DFT results

Ni8Ge5Si3 [Pm, no. 6] by PW91 => density of electronic states g(E) within roughly 0.4 eV on either side of the Fermi level 0.311 states/eV per atom